Computed values

HLE17 run on Sn3TiS2Se6, 2D sheet finished: theoretical widest DOS gap near the Fermi level E_F = 0.421 eV, theoretical ε(lowest unoccupied) − ε(highest occupied) = 0.421 eV